Simulation summary

According to rSCAN, ZrAuCuIn (F-43m) (on the lattice of ZrIrCuIn) has a DOS near EF (about ±0.2 eV) of 0.329 states/eV per atom and a Fermi-surface average of vF of 6.956 10⁵ m/s.